Calculated properties

Formula, System, Method, Remark, I_IR per cell (E ⊥ surface) [km/mol]
Ru(0001) with no preadsorbed species, "band of the antisymmetric C-H stretch of CH3 bonded to C (6 modes per cell) at the reacting site after the step SiH3(NiPr2) → SiH3* + NiPr2*, 1.0 nm² cell", rev-vdW-DF2, not checked against measurements; the product may have lower forms, 12
hydroxylated (101) face of α-cristobalite SiO₂ with 4.9 OH nm⁻² present as single silanols, "band of the O-H stretch of OH bonded to Si (one mode per cell) at the reacting site after the step O-HfI3* + H → O-HfI2* + HI (earlier: HfI4 binds at O-H and loses I as HI), 1.6 nm² cell", rev-vdW-DF2, not checked against measurements; the product may have lower forms, 41
otherwise H-covered Si(110), "band of the umbrella of CH3 bonded to Si (one mode per cell) at the reacting site after the step Ga(CH3)3(g) → Ga(CH3)2* + CH3* (at two bonded surface atoms (bare Si and bare Si)), 1.3 nm² cell", r2SCAN+rVV10, not checked against measurements; the product may have lower forms, 4.9
amorphous InGaZnO₄ with a surface OH density of 6.9 nm⁻², "band of the wag of CH2 bonded to C and O (mixed with the umbrella of CH3 bonded to C; 3 modes per cell) at the reacting site after the step O-H* + Si(OEt)4 → O-Si(OEt)3* + EtOH, 1.2 nm² cell", rev-vdW-DF2, "not checked against measurements; one small patch, and a learned potential made the glass; the product may have lower forms", 3.0
(0001)-oriented β-Si₃N₄ with 6.0 NH₂ and 6.0 NH surface species per nm², "band of the N-H stretch of weakly hydrogen-bonded NH bonded to two Si (2 modes per cell) at the reacting site after the step N-H* + N-Hf(NH2)3* → (N)2Hf(NH2)2* + NH3 (earlier: HfCl4 binds at N-H and loses Cl as HCl, then NH3 replaces the grafted group's Cl with NH2, releasing HCl (three times)), 1.5 nm² cell", rev-vdW-DF2, not checked against measurements; the product may have lower forms, 28
amorphous HfO2 with 6.7 OH per nm², "band of the bend of OH bonded to two Hf (mixed with the antisymmetric Hf-O stretch of O bonded to two Hf; the 2nd highest in wavenumber of 4 such; 2 modes per cell) at the reacting site after the step O-H* + HfCl4 → O-HfCl3* + HCl, 1.2 nm² cell", PBEsol, "not checked against measurements; one small patch, and a learned potential made the glass; the product may have lower forms", 110
"AlN(10-10), with one OH on each top Al and one H on each top N", "band of the N-H stretch of weakly hydrogen-bonded NH bonded to three Al (2 modes per cell) at the reacting site before the step O-H* + MoO2Cl2 → O-MoO2Cl* + HCl, 0.9 nm² cell", rev-vdW-DF2, not checked against measurements, 34